DFT results

Within PET-MAD-S 1.6 (machine-learned potential), Tl2CdF4 (I4/mmm) (remark: without LO-TO splitting) is found to have a highest-frequency Γ mode without LO–TO splitting of 434 cm^-1.

HfTiNi6 (P-6m2) was studied in HSE06 (remark: doubtful: the average over energy may be far from the value at the Fermi level itself, and can even change the other way), where its density of states N(E) averaged over approximately E_F ± 0.2 eV equals 0.228 states/eV per atom.